First-principles data

Task: estimate the PBEsol ΔSCF on r²SCAN geometries result for Sn on Hf's site next to Zr on Hf's site in monoclinic HfO2 (space group P21/c) (charge 0, atom: Sn with 7 O at 2.04 to 2.39 Å, part of the defect) (remark: such values missed their lab check, which had only other elements).
Answer: Sn 3d BE shift referenced to the tin-on-hafnium defect with charge 0 0.00 eV

Task: estimate the HSE06 ΔSCF on r²SCAN geometries result for the complex formed by a tin atom occupying an indium lattice site and a zinc atom occupying a gallium lattice site in CuAu-I ordered GaInAs2 (In and Ga in alternate (001) planes (the real alloy is mostly random), charge 0, atom: Sn with 4 As at 2.60 to 2.63 Å, part of the defect) (remark: such values missed their lab check, which had only other elements; one k-point can split like atoms by about 0.3 eV).
Answer: Sn 3d BE shift referenced to the tin-on-indium defect with charge +1 -0.26 eV